First-principles data

Formula	Symmetry	Case	Method	QP band gap E_g (G0W0/HSE06, with SOC) [eV]	Conduction band edge spin splitting (HSE06+G0W0 with SOC) [eV]	Energy of the lowest unoccupied d state above the CBM (G0W0 on HSE06, with SOC) [eV]
monoclinic ZrV₂O₆	Cm, no. 8	start: HSE06	spin-polarised G₀W₀@HSE06 (with r2SCAN+U's spin-orbit coupling added)	2.07	0.61	0.00
tetragonal CuCr₂O₄	I4₁/amd, no. 141	start: HSE06	spin-polarised G₀W₀@HSE06 (with r2SCAN+U's spin-orbit coupling added)	2.69	1.60	0.00